| Crystal | Case | Method | Remark | Result |
|---|---|---|---|---|
| amorphous In-Ga-Zn oxide (In:Ga:Zn = 1:3:2) | Ga atom (bonded to 4 O; 3.12 Å from the defect) at interstitial H (charge -1; as H on metal; nearest metals In at 1.9 Å, Ga at 1.9 Å, Zn at 2.0 Å, Ga at 3.1 Å and Ga at 3.3 Å) | r2SCAN | such values missed their lab check; a learned potential made the glass; usually not the lowest form at this charge | NQCC C_Q for Ga-71 15.0 MHz; quadrupole asymmetry parameter η 0.70 |
| amorphous In-Ga-Zn oxide (In:Ga:Zn = 2:3:1) | Ga atom (bonded to 4 O at 1.83 to 1.88 Å) (the 2nd highest in coupling of 5 such), defect-free, quenched sample 3 | r²SCAN with semicore states | such values missed their lab check; a learned potential made the glass | NQCC C_Q for Ga-71 15.8 MHz |